Simulation summary

At the r2SCAN level, YAg6Al2 [P4/mmm] shows an energy width ΔE of the hyperbolic window of 0.00 eV and a ⟨ε<sub>2</sub>^inter⟩ (800–2500 nm) of 47. According to r2SCAN shifted to the HSE06 gap, Na<sub>4</sub>SnSi<sub>2</sub>Se<sub>6</sub> [C2, monoclinic] has a refractive index n (λ → ∞) of 2.48, a high-frequency dielectric constant of 6.15, a 589 nm refractive index of 2.73, a Δn(λ → ∞) of 0.152, a birefringence at 589 nm of 0.182 and a direct absorption edge (α = 1 μm⁻¹) of 2.56 eV. According to r2SCAN, Cs<sub>2</sub>PuO<sub>2</sub>(OH)<sub>2</sub> [P-1, triclinic] has a magnetic moment per atom of 0.44 Bohr magnetons per atom. At the r2SCAN level, BaPt<sub>2</sub>Ga<sub>3</sub> [Cmcm, orthorhombic] shows a mean Bader charge on barium atoms of 1.21 e, a mean Bader charge on platinum atoms of -1.07 e and a mean Bader charge on gallium atoms of 0.31 e.